First-principles data

amorphous HfO2 with 6.7 OH per nm², HfCl4 adsorbed on a full inhibitor layer of 3-hexyne (bound by hexyne + H* → C6H11*; 2.5 per nm²), 1.19 nm² cell by r²SCAN+rVV10 (remark: one patch of a glass that a learned potential made) => shortest distance from the molecule's Cl to the surface's Hf 2.79 Å, shortest distance from the molecule's Hf to the surface's O 2.15 Å, height of the precursor's Hf above the undisturbed layer's top heavy atom -2.5 Å, net Bader charge of the adsorbed molecule -0.13 e